Calculated properties

unsupported 6-cation-layer (100) slab cleaved from ferroelectric o-ZrO2 (Pca21), polar axis c, with 1 × (O replaced by NH) on each face per 26 Å² cell; r²SCAN+rVV10 (remark: not checked against measurements); vertical distance from cation layer 1 to cation layer 2, counted from the surface and averaged over the upper and lower faces: 2.636 Å; vertical distance from cation layer 2 to cation layer 3, counted from the surface and averaged over the upper and lower faces: 2.657 Å; vertical distance from cation layer 3 to cation layer 4, counted from the surface and averaged over the upper and lower faces: 2.655 Å